Simulation summary

## the reaction CH2C(O)CHCC* + O* → CHC(O)CHCC* + OH* on Rh(100)
rev-vdW-DF2 results
remark: not checked against measurements
energy change of the surface reaction, each species adsorbed on its own: 0.34 eV